Computed values

- SiO2 (silica), (001)-oriented film, ca. 8 Å thick, outermost silicon exchanged for hafnium: PBE calculated band gap 1.0 eV
- SnCu3 [P63/mmc]: PBEsol density of states within about 0.4 eV of the Fermi level 0.263 states/eV per atom